| compound | case | theory | remark | result |
|---|---|---|---|---|
| 4H-SiC(000-1)–H (one H per topmost C) after Cl substitution at 1.0 sites per nm² | in-plane supercell area: 0.98 nm2 | r2SCAN+rVV10 | on the hexagonally stacked one of this polytype's two terraces | q_C from Bader analysis before modification, averaged over surface C that will bond to 1 added Cl -2.19 e; q_C from Bader analysis, averaged over surface C with 1 bonded added Cl, after modification -1.93 e; mean d(C–Si) of intact back bonds, pre-modification, surface C receiving 1 added Cl 1.873 Å; mean bond distance from surface C carrying 1 added Cl to its back-bonded Si neighbours, intact bonds, after modification 1.888 Å |
| initially unpassivated gold (100) surface with iodine adsorbed to an areal density of 8.9 atoms/nm² | in-plane supercell area: 1.34 nm2 | r2SCAN+rVV10 | a rebuilt layer, which a real surface needn't reach | q_Au from Bader analysis before modification, averaged over surface Au that will bond to 1 added I -0.05 e; q_Au from Bader analysis, averaged over surface Au with 1 bonded added I, after modification 0.03 e; mean Au–Au back-bond length before modification, for back bonds that stay intact, surface Au bonded to 1 of the added I 2.891 Å; mean interatomic distance along intact Au–Au back bonds in the modified surface, for surface Au binding 1 added I 2.895 Å |